Computed values

[r2SCAN] rhombohedral Pt₂CuGe₄ (R3̄m): R(450 nm) = 61 %, R(550 nm) = 58 %, R(633 nm) = 66 %, R(650 nm) = 68 %